Computed values

crystal & space group & system & theory & remark & result \\
\hline
BaBiBO4 & P-1 & neutral O vacancy (site 1 of 3), 28-atom cell & HSE06 & - & computed widest gap near the Fermi level 2.328 eV; computed gap between filled and empty levels 2.328 eV \\
K2Mg2Si2O7 & P-31m & (10-10) surface, 13.2 Å film & r2SCAN+rVV10 & - & electron affinity 0.54 eV \\
Rb$_{2}$PdH$_{4}$ & No. 139 & (100) facet, d$_{slab}$ = 9.0 Å & PBEsol & - & ionization energy 4.67 eV \\
ScTi$_{2}$Ga$_{4}$ & No. 139 & (101) facet, d$_{slab}$ = 8.3 Å & PBEsol & - & work function 4.48 eV \\
KRh$_{2}$P$_{2}$ & No. 139 & (101) facet, d$_{slab}$ = 3.7 Å & PBEsol+DMFT & - & largest lasting moment of a d shell in the paramagnet 0.077 μB; largest instantaneous moment of a d shell 1.184 μB; mass enhancement of the quasiparticles 1.067 \\
TiHf$_{2}$S$_{6}$ & No. 162 & - & rev-vdW-DF2 & - & volume 20.9 Å³/atom \\
Ti2Au3 & P4/nmm & - & PBEsol & - & lattice constant a 3.369 Å; lattice constant c 14.49 Å; density 13.87 g/cm³; mean distance to the nearest neighbour 2.752 Å; shortest distance between two atoms 2.734 Å \\
Zn2SSe & Pmc21 & - & r²SCAN & - & lattice constant a 3.905 Å; lattice constant b 6.769 Å; lattice constant c 12.79 Å \\
TiTaB3 & Cmcm & (001) surface, 6.1 Å film & HSE03 & - & work function 4.26 eV \\
NiAuSn$_{4}$ & No. 14 & (001) facet, d$_{slab}$ = 6.6 Å & r²SCAN & - & mean distance to the nearest neighbour 2.610 Å; distance between the film's outermost nuclei 4.253 Å; shortest distance between two atoms 2.544 Å \\
Y2PdAg & Fm-3m & - & LDA & doubtful: it includes the strain energy of another functional's geometry & energy of formation -0.58 eV/atom \\
HgZn$_{2}$S$_{3}$ & No. 4 & - & HSE06 & - & computed band gap 1.83 eV \\
Ti$_{2}$CrIr$_{2}$CoGa$_{2}$ & No. 115 & Cu$_{\mathrm{Cr}}$ center, 1/4 substitution & r2SCAN+rVV10 & - & density of states within about 0.4 eV of the Fermi level 0.357 states/eV per atom; spin polarisation near the Fermi level 13.59 %; net spin moment of the cell 13.89 μB; largest spin moment on one atom 3.249 μB \\
Ta$_{3}$C$_{2}$ & No. 166 & Zr$_{\mathrm{Ta}}$ center (6-fold site), 1/21 substitution & rev-vdW-DF2 & - & density of states within about 0.4 eV of the Fermi level 0.319 states/eV per atom \\
Hf$_{2}$Co$_{4}$Ga$_{3}$ & No. 12 & (010) facet, d$_{slab}$ = 8.6 Å & PBEsol & - & surface energy 1.75 J/m2 \\
AgSCO$_{3}$F$_{3}$ & No. 148 & two-dimensional structure, layer count 2 & r2SCAN+D3(BJ) & - & ionization energy 7.04 eV \\
Pd$_{8}$Te & No. 139 & (100) facet, d$_{slab}$ = 8.3 Å & PBEsol & - & density of states within about 0.2 eV of the Fermi level 1.238 states/eV per atom \\
VPt$_{3}$SSe$_{7}$ & No. 6 & neutral Vac$_{\mathrm{Se}}$ center (site 6 of 7), 24-atom simulation cell & N12 & - & density of states within about 0.4 eV of the Fermi level 0.329 states/eV per atom; spin polarisation near the Fermi level 22.86 %; net spin moment of the cell 2.139 μB; largest spin moment on one atom 1.082 μB \\
NbW$_{3}$Mo$_{2}$ & No. 74 & (010) facet, d$_{slab}$ = 9.5 Å & r²SCAN & - & surface energy 3.92 J/m2 \\
HgZnS2 & Pna21 & (010) surface, 4.0 Å film & r²SCAN & - & computed band gap 2.42 eV \\
BaLa$_{2}$FeS$_{5}$ & No. 140 & Cr$_{\mathrm{Fe}}$ center, 1/4 substitution & PBEsol & doubtful: it relaxed to a cell whose proportions differ from the given one's by over 8% & net spin moment of the cell 14 μB; largest spin moment on one atom 2.972 μB \\
NiPdAu4Sn8 & C2/m & - & PBEsol & - & energy of formation -0.23 eV/atom \\
Mg2AgGa8 & P4/mmm & - & PBEsol & - & density of states within about 0.4 eV of the Fermi level 0.369 states/eV per atom \\
MgSc$_{2}$SnO$_{6}$ & - & film with its surfaces parallel to the (10-10) planes, film thickness ~9 Å, plane indexed on the ordered lattice & HISS & - & computed band gap 3.18 eV \\
Pt$_{3}$S$_{2}$TeSe$_{3}$ & - & two-dimensional structure & HSE06 & - & computed band gap 1.54 eV \\
LaHfCo10 & Pmmm & - & SOGGA & - & density of states within about 0.4 eV of the Fermi level 1.409 states/eV per atom; spin polarisation near the Fermi level -68.26 %; largest spin moment on one atom 1.489 μB \\
BaBAsO5 & P3121 & neutral O vacancy (next to 1 As), 24-atom cell, from the pure elements & WC & doubtful: it includes the strain energy of another functional's geometry & defect formation energy 1.59 eV \\
Cd$_{6}$HgTe$_{7}$ & No. 160 & neutral V$_{\mathrm{Te}}$ center (site 3 of 7), 42-atom cell, chemical potentials of the pure elements & r²SCAN & - & defect formation energy 2.94 eV \\
TaMo$_{6}$ & No. 166 & (0001) facet, d$_{slab}$ = 19.1 Å & r²SCAN & - & density of states within about 0.2 eV of the Fermi level 0.625 states/eV per atom \\
KRhTe2 & P-3m1 & (10-10) surface, 17.7 Å film & HSE06 & - & ionization energy 4.23 eV \\
Tl$_{3}$GaS$_{4}$ & No. 97 & - & PBEsol & - & volume 23.9 Å³/atom \\
Pd$_{3}$NiGe$_{4}$ & No. 6 & As$_{\mathrm{Ge}}$ center (next to 2 Ge, 2 Ni and 4 Pd), 1/16 substitution & rev-vdW-DF2 & doubtful: it includes the strain energy of another functional's geometry & substitution energy 0.29 eV \\